Formula & Symmetry & Case & Functional & Result \\
\hline
Rb₂Cd₂SSe₂ & C2/m & - & DFT-PBEsol & Debye temperature ΘD from the average sound velocity 156.1 K \\
Sr₂Pt₂Al₃ & C2/m & (001) slab, 6.5 Å thick layer & DFT-PBEsol & γ_surf 1.24 J/m^2 \\